CdCsErTe3 (space group Cmcm, orthorhombic) by DFT (r2SCAN) (remark: 4f moments left out) => magnetization M 0.00 μ_B/atom
AsCsF6 (space group R-3, rhombohedral) by DFT (r2SCAN) => E_form -2.67 eV atom⁻¹